Calculated properties

crystal; method; remark; log10(k_d/s⁻¹) for desorption at 200 °C; log10(k_d/s⁻¹) for desorption at 300 °C; log10(k_d/s⁻¹) for desorption at 400 °C
cyclo[CH2CH2CH2CHCH] adsorbed on Si-terminated CoSi2(111); detailed balance with unit sticking on rev-vdW-DF2; this method missed its lab check on binding energies; 10.5; 11.8; 12.6